Simulation summary

Task: estimate the DFT (PBEsol) result for InGaPAs (0 1 0) (space group Pm) (thickness t = 6.1 Å).
Answer: mean distance to the nearest neighbour 2.420 Å, distance between the film's outermost nuclei 4.815 Å and shortest distance between two atoms 2.330 Å

Task: estimate the DFT (PBEsol) result for B19′ NiTi (0 1 0) (thickness t = 6.0 Å).
Answer: mean distance to the nearest neighbour 2.426 Å, distance between the film's outermost nuclei 3.820 Å and shortest distance between two atoms 2.418 Å

Task: estimate the DFT (PBE) result for LiCuPb (11-20) (space group P6_3/mmc) (thickness t = 9.3 Å).
Answer: mean distance to the nearest neighbour 2.749 Å, distance between the film's outermost nuclei 7.527 Å and shortest distance between two atoms 2.648 Å

Task: estimate the DFT (PBE) result for Ga2AlAs2Sb (1 0 0) (space group I-4m2) (thickness t = 4.2 Å).
Answer: mean distance to the nearest neighbour 2.473 Å, distance between the film's outermost nuclei 3.027 Å and shortest distance between two atoms 2.421 Å

Task: estimate the DFT (PBE) result for CoPtSi2 (0 0 1) (space group P2_1) (thickness t = 4.8 Å).
Answer: mean distance to the nearest neighbour 2.348 Å, distance between the film's outermost nuclei 2.882 Å and shortest distance between two atoms 2.311 Å

Task: estimate the PBE+D3(BJ) result for a sheet of Hf3S4Se2 (space group C2/m) (2 layers).
Answer: mean distance to the nearest neighbour 2.563 Å, height between the outermost atoms 9.189 Å and mean spacing of the layers 5.922 Å

Task: estimate the DFT (PBEsol) result for RuNiAl3 (1 0 0) (space group I4mm) (thickness t = 9.2 Å).
Answer: mean distance to the nearest neighbour 2.461 Å, distance between the film's outermost nuclei 7.926 Å and shortest distance between two atoms 2.332 Å

Q: What does DFT (PBEsol) give for Pb4SnSe5 (1 1 0) (space group I4/mmm) (thickness t = 6.1 Å)?
A: The mean distance to the nearest neighbour is 2.797 Å, the distance between the film's outermost nuclei is 2.914 Å and the shortest distance between two atoms is 2.717 Å.

Q: What does rev-vdW-DF2 give for a nanosheet of CrNbSe4 (space group Pmn2_1) (2-layer)?
A: The mean distance to the nearest neighbour is 2.513 Å, the height between the outermost atoms is 9.542 Å and the mean spacing of the layers is 6.259 Å.

Task: estimate the DFT (PBE) result for the (010) surface of ZrTaMo (space group Cmmm) (20.8 Å film).
Answer: mean distance to the nearest neighbour 2.705 Å, distance between the film's outermost nuclei 18.38 Å and shortest distance between two atoms 2.588 Å

Q: What does DFT (PBE) give for TaWMo (0 1 0) (space group Cmmm) (thickness t = 13.5 Å)?
A: The mean distance to the nearest neighbour is 2.724 Å, the distance between the film's outermost nuclei is 11.22 Å and the shortest distance between two atoms is 2.708 Å.

Task: estimate the DFT (PBEsol) result for Tl2FeGeTe4 (1 0 0) (space group I-42m) (thickness t = 12.3 Å).
Answer: mean distance to the nearest neighbour 2.789 Å, distance between the film's outermost nuclei 11.00 Å and shortest distance between two atoms 2.546 Å

Task: estimate the DFT (PBE) result for a sheet of Ti2Sn2Te3SSe4 (remark: doubtful: the cells may differ in a second way, such as a distortion that only some of them made, so their differences needn't come from the stated change).
Answer: mean distance to the nearest neighbour 2.614 Å, height between the outermost atoms 3.521 Å, lattice constant a 7.324 Å, lattice constant b 14.43 Å, mean distance from S to its 2 nearest neighbours 2.346 Å and mean distance from Te to its 2 nearest neighbours 2.910 Å

Task: estimate the DFT (PBEsol) result for the (101) surface of Zr2Si (space group I4/mcm) (6.2 Å film).
Answer: mean distance to the nearest neighbour 2.702 Å, distance between the film's outermost nuclei 4.586 Å and shortest distance between two atoms 2.633 Å

Task: estimate the DFT (PBEsol) result for CaZrCo4Si4 (0 1 0) (space group C2/m) (thickness t = 7.6 Å).
Answer: mean distance to the nearest neighbour 2.337 Å, distance between the film's outermost nuclei 6.128 Å and shortest distance between two atoms 2.177 Å

Task: estimate the DFT (r2SCAN) result for Pt3NiSi4 (0 1 0) (space group P2_1/m) (thickness t = 3.5 Å).
Answer: mean distance to the nearest neighbour 2.289 Å, distance between the film's outermost nuclei 2.713 Å and shortest distance between two atoms 2.262 Å